Crystal & Case & Method & Remark & Electronic energy of the singlet relative to the triplet [eV] \\
\hline
gaseous Mo(MeCp)(CO)⁻ & triplet, anion of: carbonyl(methylcyclopentadienyl)molybdenum & B2GP-PLYP-D3(BJ)//ωB97X-D3(BJ) & the singlet is spin-contaminated, so the true gap may differ much; a ground state's spin is unsure; spin-contaminated; an electronic state is unsure & -0.07 \\
gaseous TiMeF2⁻ & triplet, anion of: difluoro(methyl)titanium & r²SCAN-D4//ωB97X-D3(BJ) & the singlet is spin-contaminated, so the true gap may differ much; a ground state's spin is unsure & 0.01 \\
gaseous MoCl4(OiPr)⁻ & triplet, anion of: tetrachloro(isopropoxo)molybdenum & r²SCAN-D4//ωB97X-D3(BJ) & the singlet is spin-contaminated, so the true gap is probably about twice this & 0.38 \\
gaseous RhClBr⁺ & triplet, cation of: bromochlororhodium & B2GP-PLYP-D3(BJ)//ωB97X-D3(BJ) & the singlet is spin-contaminated, so the true gap is probably about twice this; a ground state's spin is unsure; spin-contaminated & 0.27 \\
gaseous NiCl2(C2H4) & name: dichloro(ethylene)nickel & B2GP-PLYP-D3(BJ)//ωB97X-D3(BJ) & the singlet is spin-contaminated, so the true gap may differ much & 0.55 \\
gaseous RhCp(SMe2) & name: (cyclopentadienyl)(dimethyl sulfide)rhodium & ωB97M-V//ωB97X-D3(BJ) & a ground state's spin is unsure & 0.09 \\
gaseous RhCp(NMe3) & name: (cyclopentadienyl)(trimethylamine)rhodium & PBE0-D3(BJ)//ωB97X-D3(BJ) & - & 0.26 \\
gaseous Ta(O)H & name: hydridooxotantalum & B2GP-PLYP-D3(BJ)//ωB97X-D3(BJ) & the singlet is spin-contaminated, so the true gap may differ much; a ground state's spin is unsure & 0.04 \\
gaseous MoSF⁺ & triplet, cation of: fluorosulfidomolybdenum & r²SCAN-D4//ωB97X-D3(BJ) & the singlet is spin-contaminated, so the true gap is probably about twice this & 0.29 \\
gaseous IrF5 & name: iridium pentafluoride & r²SCAN-D4//ωB97X-D3(BJ) & the singlet is spin-contaminated, so the true gap is probably about twice this & 0.24 \\
gaseous Cu(OH)2⁺ & triplet, cation of: dihydroxocopper & B2GP-PLYP-D3(BJ)//ωB97X-D3(BJ) & the singlet is spin-contaminated, so the true gap is probably about twice this & 0.06 \\
gaseous MoCl3(PMe3)2⁻ & triplet, anion of: trichlorobis(trimethylphosphine)molybdenum & PBE0-D3(BJ)//ωB97X-D3(BJ) & the singlet is spin-contaminated, so the true gap is probably about twice this & 0.31 \\
gaseous V(OMe)2⁻ & triplet, anion of: dimethoxovanadium & B2GP-PLYP-D3(BJ)//ωB97X-D3(BJ) & the singlet is spin-contaminated, so the true gap is probably about twice this; spin-contaminated & 0.20 \\
gaseous RhF2Cl & name: chlorodifluororhodium & PBE0-D3(BJ)//ωB97X-D3(BJ) & the singlet is spin-contaminated, so the true gap is probably about twice this & 0.33 \\
gaseous Ni(MeCp)F & name: fluoro(methylcyclopentadienyl)nickel & B2GP-PLYP-D3(BJ)//ωB97X-D3(BJ) & the singlet is spin-contaminated, so the true gap is probably about twice this & 0.55 \\
gaseous NbF2Cl & name: chlorodifluoroniobium & PBE0-D3(BJ)//ωB97X-D3(BJ) & the singlet is spin-contaminated, so the true gap may differ much & 0.24 \\
gaseous Si(SiCl3)⁻ & triplet, anion of: (trichlorosilyl)silicon & B2GP-PLYP-D3(BJ)//ωB97X-D3(BJ) & the singlet is spin-contaminated, so the true gap is probably about twice this & 0.23 \\
gaseous ZrCpH2⁻ & triplet, anion of: (cyclopentadienyl)dihydridozirconium & B2GP-PLYP-D3(BJ)//ωB97X-D3(BJ) & the singlet is spin-contaminated, so the true gap may differ much & 0.13 \\
gaseous RhBr(CO) & name: bromo(carbonyl)rhodium & PBE0-D3(BJ)//ωB97X-D3(BJ) & the singlet is spin-contaminated, so the true gap may differ much & 0.20 \\
gaseous Nb(NtBu)Cl & name: (tert-butylimido)chloroniobium & ωB97M-V//ωB97X-D3(BJ) & the singlet is spin-contaminated, so the true gap is probably about twice this & 0.24 \\
gaseous TaHF⁺ & triplet, cation of: fluorohydridotantalum & PBE0-D3(BJ)//ωB97X-D3(BJ) & the singlet is spin-contaminated, so the true gap is probably about twice this & 0.30 \\
gaseous OsMe⁻ & triplet, anion of: methylosmium & B2GP-PLYP-D3(BJ)//ωB97X-D3(BJ) & the singlet is spin-contaminated, so the true gap is probably about twice this; a ground state's spin is unsure; spin-contaminated & 0.36 \\
gaseous MoF3Cl & name: chlorotrifluoromolybdenum & B2GP-PLYP-D3(BJ)//ωB97X-D3(BJ) & the singlet is spin-contaminated, so the true gap is probably about twice this & 0.41 \\
gaseous NbO(OMe) & name: methoxooxoniobium & ωB97M-V//ωB97X-D3(BJ) & the singlet is spin-contaminated, so the true gap is probably about twice this & 0.18 \\